Computed values

| formula | symmetry | method | result |
|---|---|---|---|
| LaScC | Pmmn | r2SCAN+rVV10 | average QTAIM charge of La 0.80 e; average QTAIM charge of Sc 1.44 e; average QTAIM charge of C -2.24 e |
| C15H21NO2 | P-1 | r2SCAN+rVV10 | average QTAIM charge of C 0.14 e; average QTAIM charge of H 0.07 e; average QTAIM charge of O -1.22 e; average QTAIM charge of N -1.28 e |
| C2H7N3O3 | No. 33 | r2SCAN+rVV10 | average QTAIM charge of C 0.98 e; average QTAIM charge of H 0.45 e; average QTAIM charge of O -0.86 e; average QTAIM charge of N -0.84 e |
| C14H12CuN2O8S2 | No. 2 | r2SCAN+rVV10 | average QTAIM charge of N -1.44 e; average QTAIM charge of H 0.28 e; average QTAIM charge of Cu 1.26 e; average QTAIM charge of C 0.17 e; average QTAIM charge of O -1.30 e; average QTAIM charge of S 3.10 e |
| Sn2Zn2RbCs3 | No. 6 | r2SCAN | average QTAIM charge of Cs 0.67 e; average QTAIM charge of Rb 0.71 e; average QTAIM charge of Zn -0.27 e; average QTAIM charge of Sn -1.09 e |
| InTi2P3O12 | No. 167 | r2SCAN+U | average QTAIM charge of In 0.94 e; average QTAIM charge of Ti 2.52 e; average QTAIM charge of P 3.91 e; average QTAIM charge of O -1.48 e |
| C7H4OCl2 | P21 | r2SCAN+rVV10 | average QTAIM charge of C 0.17 e; average QTAIM charge of H 0.10 e; average QTAIM charge of O -1.18 e; average QTAIM charge of Cl -0.21 e |
| BiPt12Mg3 | No. 123 | r2SCAN | average QTAIM charge of Mg 1.66 e; average QTAIM charge of Pt -0.50 e; average QTAIM charge of Bi 1.06 e |